{"formula": "ordered In₀.₅Al₀.₅Pb", "sg": "P4/mmm", "xc": "PBEsol", "stiffness matrix element C13 [GPa]": 41.42, "stiffness matrix element C33 [GPa]": 54.20, "stiffness matrix element C44 [GPa]": 15.38, "Poisson's ratio (Voigt–Reuss–Hill average)": 0.395, "aggregate compressional wave velocity VP [km/s]": 2.614, "transverse elastic wave velocity in the polycrystal [km/s]": 1.090}
{"formula": "FrLuTe₂", "sg": "P6₃/mmc", "xc": "HISS", "stiffness matrix element C13 [GPa]": 18.52, "stiffness matrix element C33 [GPa]": 60.72, "stiffness matrix element C44 [GPa]": 18.91, "Poisson's ratio (Voigt–Reuss–Hill average)": 0.252, "aggregate compressional wave velocity VP [km/s]": 2.808, "transverse elastic wave velocity in the polycrystal [km/s]": 1.617}
{"formula": "BeHgCd₂S₄", "sg": "R3m", "xc": "HSE06", "stiffness matrix element C13 [GPa]": 47.74, "stiffness matrix element C33 [GPa]": 133.7, "stiffness matrix element C44 [GPa]": 18.17, "Poisson's ratio (Voigt–Reuss–Hill average)": 0.378, "aggregate compressional wave velocity VP [km/s]": 4.069, "transverse elastic wave velocity in the polycrystal [km/s]": 1.800}
{"formula": "TaZnGaAl", "sg": "I4̄m2", "xc": "HSE06", "stiffness matrix element C13 [GPa]": 64.66, "stiffness matrix element C33 [GPa]": 240.6, "stiffness matrix element C44 [GPa]": 95.76, "Poisson's ratio (Voigt–Reuss–Hill average)": 0.223, "aggregate compressional wave velocity VP [km/s]": 5.284, "transverse elastic wave velocity in the polycrystal [km/s]": 3.155}
{"formula": "ordered Mg₀.₅Zn₀.₅La", "sg": "P4/mmm", "xc": "PBEsol", "stiffness matrix element C13 [GPa]": 36.17, "stiffness matrix element C33 [GPa]": 49.68, "stiffness matrix element C44 [GPa]": 38.71, "Drude ħω_p (rms average over x, y and z) [eV]": 3.690, "bare in-plane plasma frequency ωp,ab [eV]": 3.408, "ħω_p,c [eV]": 4.197}
{"formula": "Tl₂LiIrCl₆", "sg": "I4/m", "xc": "HSE12s", "stiffness matrix element C13 [GPa]": 23.52, "stiffness matrix element C33 [GPa]": 24.85, "stiffness matrix element C44 [GPa]": 8.13, "Poisson's ratio (Voigt–Reuss–Hill average)": 0.375, "aggregate compressional wave velocity VP [km/s]": 2.499, "transverse elastic wave velocity in the polycrystal [km/s]": 1.117}
{"formula": "BaAgN₂", "sg": "P4/mmm", "xc": "PBEsol", "stiffness matrix element C13 [GPa]": 45.30, "stiffness matrix element C33 [GPa]": 91.05, "stiffness matrix element C44 [GPa]": 34.26, "Drude ħω_p (rms average over x, y and z) [eV]": 4.171, "bare in-plane plasma frequency ωp,ab [eV]": 4.573, "ħω_p,c [eV]": 3.220}
{"formula": "GaAl2B2P5", "sg": "R3m", "xc": "PBEsol", "stiffness matrix element C13 [GPa]": 53.39, "stiffness matrix element C33 [GPa]": 252.1, "stiffness matrix element C44 [GPa]": 50.77, "Poisson's ratio (Voigt–Reuss–Hill average)": 0.251, "empirical-model Hv [GPa]": 9.344, "aggregate compressional wave velocity VP [km/s]": 7.893}
{"formula": "AgCuAl₂S₄", "sg": "I4̄", "xc": "PBEsol", "stiffness matrix element C13 [GPa]": 71.41, "stiffness matrix element C33 [GPa]": 107.2, "stiffness matrix element C44 [GPa]": 36.48, "Poisson's ratio (Voigt–Reuss–Hill average)": 0.348, "aggregate compressional wave velocity VP [km/s]": 5.623, "transverse elastic wave velocity in the polycrystal [km/s]": 2.715}
{"formula": "Pb2TeBr2", "sg": "R-3m", "xc": "rVV10", "stiffness matrix element C13 [GPa]": 18.03, "stiffness matrix element C33 [GPa]": 27.60, "stiffness matrix element C44 [GPa]": 14.05, "Poisson's ratio (Voigt–Reuss–Hill average)": 0.294}
{"formula": "CdPbAs2", "sg": "P-4m2", "xc": "PBEsol", "stiffness matrix element C13 [GPa]": 41.91, "stiffness matrix element C33 [GPa]": 62.36, "stiffness matrix element C44 [GPa]": 24.43, "Poisson's ratio (Voigt–Reuss–Hill average)": 0.341, "aggregate compressional wave velocity VP [km/s]": 3.321, "transverse elastic wave velocity in the polycrystal [km/s]": 1.631}
{"formula": "FrLaS₂", "sg": "P6₃/mmc", "xc": "PBEsol", "stiffness matrix element C13 [GPa]": 24.79, "stiffness matrix element C33 [GPa]": 68.70, "stiffness matrix element C44 [GPa]": 19.21, "Poisson's ratio (Voigt–Reuss–Hill average)": 0.281, "aggregate compressional wave velocity VP [km/s]": 3.508, "transverse elastic wave velocity in the polycrystal [km/s]": 1.936}